First-principles data

TiFeBe2 [Fm-3m] by r²SCAN -> magnetic moment 0.00 μB/atom
sarcopside-type Ni3(PO4)2 [P21/c] by r²SCAN+U+rVV10 (remark: the magnetic order is undecided) -> magnetic moment 0.15 μB/atom
Li15 Nb16 O48 [R3] by r²SCAN -> magnetic moment 0.01 μB/atom
Cr3 Ni1 P4 [Pm] by r²SCAN -> magnetic moment 0.00 μB/atom
Bi1 Sc4 Te3 [I4/mmm] by r²SCAN -> magnetic moment 0.00 μB/atom
CrZr7(P2O7)8 [P-1] by PBE0 (remark: the magnetic order is undecided) -> magnetic moment 0.03 μB/atom
Y6AgS4 [Cmcm] by r²SCAN -> magnetic moment 0.00 μB/atom
Cu2Se3 [Fdd2] by r²SCAN -> magnetic moment 0.00 μB/atom
YPS [Pnma] by r²SCAN -> magnetic moment 0.00 μB/atom
Er1 Fe1 Ru1 [Imma] by r²SCAN+rVV10 (remark: 4f moments left out) -> magnetic moment 0.90 μB/atom
Mn3 Sn2 [Pnma] by r²SCAN (remark: the magnetic order is undecided) -> magnetic moment 2.12 μB/atom
Cu4 Ge1 [I4/m] by r²SCAN -> magnetic moment 0.00 μB/atom
C1 La3 Sb1 [P4/mbm] by r²SCAN -> magnetic moment 0.00 μB/atom
Ba3ZnO4 [Pnma] by r²SCAN+rVV10 -> magnetic moment 0.00 μB/atom
C1 In1 Sm3 [Pm-3m] by r²SCAN (remark: 4f moments left out) -> magnetic moment 0.00 μB/atom
Cu1 K1 Na2 O2 [I4/mmm] by r²SCAN -> magnetic moment 0.00 μB/atom